Calculated properties

| compound | system | theory | remark | result |
|---|---|---|---|---|
| ZrO2 in the tetragonal P42/nmc phase with 12.5% titanium substitution on the cation sublattice | in-plane cell vectors of the polar phase's (111) plane scaled by +2% biaxial strain, own orientation of lowest energy, one special quasi-random Zr28Ti4O64 cell | r²SCAN+rVV10 | not checked against measurements; the tetragonal cell is distorted, and is tetragonal only on average | computed band gap (counting any defect levels) 3.57 eV |
| polar orthorhombic (Pca21) HfO2 | (011) film at -2% biaxial strain | HSE06 on r²SCAN+rVV10 geometries | not checked against measurements | computed band gap 6.14 eV |
| perovskite SrTiO3 with 4 Ca for Sr in 8 formula units | one quasi-random cell, (110) film clamped to the lattice of SrRuO3, space group P1 | HSE06 on r²SCAN+rVV10 geometries | not checked against measurements; functionals give different space groups; for one orientation of the dopants | computed band gap 3.61 eV |
| O-substituted wurtzite Al0.75Sc0.25N (anion-site fraction 6.25%) with compensating cation vacancies (cation-site fraction 2.08%) | (0001) film, +3% epitaxial strain, one Al35Sc12N45O3 SQS supercell | DFT-LDA | the same calculation in HSE06 missed its lab check | computed band gap (counting any defect levels) 2.87 eV |
| antipolar orthorhombic (Pbca) ZrO2 with La on 6.25% of the cation sites, Ge on 3.12% of the cation sites and compensating vacancies on 1.56% of the O sites | stress-free, one quasi-random Zr29La2GeO63 cell | DFT (r2SCAN) | not checked against measurements | computed band gap (counting any defect levels) 4.08 eV |
| antipolar orthorhombic (Pbca) HfO2 with Al on 6.25% of the cation sites, Sc on 6.25% of the cation sites and compensating vacancies on 3.12% of the O sites | stress-free, one quasi-random Hf28Al2Sc2O62 cell | HSE06 on r²SCAN+rVV10 geometries | not checked against measurements | computed band gap (counting any defect levels) 5.48 eV |
| HfO2:Ga,P (9.38 and 9.38 cat%, respectively) in the monoclinic P21/c phase | relaxed lattice parameters and positions (zero stress), one Hf26Ga3P3O64 SQS, no configurational averaging | hybrid DFT (HSE06) | not checked against measurements | computed band gap (counting any defect levels) 5.54 eV |
| polar Pca2₁ phase of HfO2 with 25 cat.% Sn | stress-free boundary conditions, one quasirandom Hf24Sn8O64 simulation cell, whole-cell polarization switching that swaps polar and spacer layers | HSE06 on r²SCAN+rVV10 geometries | - | computed band gap (at the transition state) 5.28 eV |